DFT results

formula  space group  case  functional  remark  result
CoSi$_2$  Fm-3m  C1 (fluorite) structure, pulled along [100] with a hydrostatic tensile preload held at 2 GPa, other stresses relaxed, stress and strain net of the preload  DFT (r2SCAN)  run without spin, though a magnetic state lies lower at the highest stress; past the first instability in r2SCAN  enthalpy change ΔH at a tensile strain of 30% 313.4 meV/atom; enthalpy change ΔH at a tensile strain of 32.5% 364.4 meV/atom; enthalpy change ΔH at a tensile strain of 35% 418.5 meV/atom; enthalpy change ΔH at a tensile strain of 37.5% 475.3 meV/atom; enthalpy change ΔH at a tensile strain of 40% 534.3 meV/atom; enthalpy change ΔH at a tensile strain of 42.5% 595.2 meV/atom
Ta  Im-3m  constant hydrostatic P = 4 GPa, tension ∥ [111], other σ$_{ij}$ relaxed, σ and ε referenced to the state under P alone  DFT (r2SCAN)  the structure may change to another form before the highest stress; past the first instability in r2SCAN  enthalpy change ΔH at a tensile strain of 22.5% 330.8 meV/atom; enthalpy change ΔH at a tensile strain of 25% 395.3 meV/atom; enthalpy change ΔH at a tensile strain of 27.5% 463.8 meV/atom; enthalpy change ΔH at a tensile strain of 30% 535.6 meV/atom; enthalpy change ΔH at a tensile strain of 32.5% 609.4 meV/atom; enthalpy change ΔH at a tensile strain of 35% 684.3 meV/atom
TaN  P-6m2  structure type WC, [0001] tensile test at a constant 4 GPa confining pressure, otherwise relaxed, stress and strain zeroed after hydrostatic loading  DFT (r2SCAN)  -  enthalpy change ΔH at a tensile strain of 15% 490.3 meV/atom
WSi2  I4/mmm  C11b structure, under a constant hydrostatic pressure of 4 GPa, in shear on (110) along [1-11], other stresses relaxed, stress and strain counted from the hydrostatic state  DFT (r2SCAN)  -  enthalpy per atom relative to the unsheared state at a shear strain of 1.4% 1.7 meV/atom; enthalpy per atom relative to the unsheared state at a shear strain of 3.5% 10.7 meV/atom; enthalpy per atom relative to the unsheared state at a shear strain of 7% 42.3 meV/atom; enthalpy per atom relative to the unsheared state at a shear strain of 10.5% 92.9 meV/atom; enthalpy per atom relative to the unsheared state at a shear strain of 14% 159.4 meV/atom; enthalpy per atom relative to the unsheared state at a shear strain of 17.5% 238.1 meV/atom
C  Fd-3m  stretched along [100] with all other stress components relaxed to a constant 2 GPa hydrostatic tension, stress and strain in excess of their hydrostatic values  DFT (r2SCAN)  -  enthalpy change ΔH at a tensile strain of 30% 1317.8 meV/atom; enthalpy change ΔH at a tensile strain of 32.5% 1504.8 meV/atom; enthalpy change ΔH at a tensile strain of 35% 1696.8 meV/atom; enthalpy change ΔH at a tensile strain of 37.5% 1892.3 meV/atom; enthalpy change ΔH at a tensile strain of 40% 2089.3 meV/atom; enthalpy change ΔH at a tensile strain of 42.5% 2285.4 meV/atom
InP  F-43m  under a constant hydrostatic pressure of 4 GPa, in tension along [111], other stresses relaxed, stress and strain counted from the hydrostatic state  DFT (r2SCAN)  -  enthalpy change ΔH at a tensile strain of 15% 188.7 meV/atom
GaAs  F-43m  stretched along [111] with all other stress components relaxed to a constant 2 GPa hydrostatic tension, stress and strain in excess of their hydrostatic values  DFT (r2SCAN)  -  enthalpy change ΔH at a tensile strain of 13.8% 136.8 meV/atom; enthalpy change ΔH at a tensile strain of 15% 156.1 meV/atom; enthalpy change ΔH at a tensile strain of 17.5% 193.0 meV/atom
AlN  P6$_3$mc  wurtzite phase, tensile loading along [0001] at a fixed pressure of −2 GPa, remaining stresses relaxed, stress and strain measured from the hydrostatically loaded crystal  DFT (r2SCAN)  -  enthalpy change ΔH at a tensile strain of 15% 232.0 meV/atom; enthalpy change ΔH at a tensile strain of 16.2% 264.1 meV/atom; enthalpy change ΔH at a tensile strain of 17.5% 295.4 meV/atom